DFT results

When a Zn atom (bonded to 4 O; 3.74 Å from the defect) at an O vacancy holding two H (charge +2; as one H on metal and a hydroxyl; the missing O was bonded to 2 In, 1 Ga and 1 Zn; nearest metals Ga at 1.9 Å, Zn at 2.1 Å, In at 2.3 Å, In at 2.5 Å and Zn at 3.3 Å) in a-InGaZnO4 (cooling rate 3 K/ps) is calculated with r²SCAN (remark: not checked against measurements; a learned potential made the glass; without the cell's charged background, about 0.2 eV higher per unit of positive charge; with the core hole its sign may differ), the initial-state Zn 1s binding-energy shift (relative to its element's mean in the defect-free film) is 0.10 eV and the initial-state Zn 1s binding-energy shift (relative to the same atom without the defect) is 0.00 eV.